DFT results

- Ru (space group P63/mmc), point defect N_i, N absorbed from N2 gas into its preferred site, coordinated to 6 Ru: r²SCAN+rVV10 on rescaled r²SCAN geometries (remark: the same calculation in r2SCAN missed its lab check on heats of solution) solution energy E_sol excluding zero-point energy 1.73 eV, ΔE_sol (with r2SCAN ZPE correction) 1.75 eV
- CH2CH* → CH2* + CH* on the Mo/N-terminated β-Mo2N(001) surface: r²SCAN+rVV10//rev-vdW-DF2 (remark: not checked against measurements) surface reaction energy ΔE, each adsorbate in its own cell -0.55 eV
- InGaZnO4 in the amorphous phase, O atom (bonded to 2 In and 1 Ga; 2.77 Å from the defect) at interstitial H (charge -1; as H on metal; nearest metals Ga at 1.6 Å, Zn at 2.0 Å, Ga at 2.8 Å, In at 3.0 Å and Ga at 3.3 Å): r²SCAN (remark: such values missed their lab check; a learned potential made the glass; usually not the lowest form at this charge; includes a lasting rearrangement of the glass) ¹⁷O quadrupolar coupling constant C_Q 4.32 MHz, ηQ 0.65
- splitting of a C6 chain into CCCC and C2 (all adsorbed) on the aluminum-terminated (110) face of Al3Ta, chain-C6: a chain of bare carbon atoms: harmonic transition-state theory on r²SCAN+rVV10//rev-vdW-DF2 (remark: the same calculation in rev-vdW-DF2 missed its lab check on barriers) log10 of the rate constant of the forward reaction in s⁻¹ at 200 °C -0.9, log10 of the rate constant of the forward reaction in s⁻¹ at 300 °C 1.4, log10 of the rate constant of the forward reaction in s⁻¹ at 400 °C 3.0, log10 kb (s⁻¹ per site, unit coverages) at 300 °C 7.4